When a 2D slab of Hf1 S6 Zr1 is calculated with PBE (remark: doubtful: it includes the strain energy of another functional's geometry), the E_f is -1.2 eV per atom.
When white tin (tin) is calculated with PBE, the lattice parameter along the a axis is 5.924 Å, the c-axis length is 3.224 Å, the ρ is 6.969 g/cc, the mean NN distance is 3.070 Å and the shortest interatomic distance is 3.070 Å. In experiments on Sn (I41/amd), a = 5.82, c = 3.16 Å (white tin (tetragonal)) and the density is 7.3 g/cm³ (white tin, 293 K).
We ran LDA on the (10-10) surface plane of trigonal Co1 Pd1 [P-3m1, trigonal] (d_slab = 9.1 Å) and found that its density of states within about 0.2 eV of the Fermi energy is 1.090 states/eV per atom, its spin polarisation near the Fermi level is -57.93 % and its maximum site-projected spin moment is 1.837 μB.
We ran PBE on a film with its surfaces parallel to the (100) planes of As1 In3 P1 Sb1 (~9 Å thick ({100} of the parent tetragonal lattice)) and found that its electron affinity is 4.1 eV.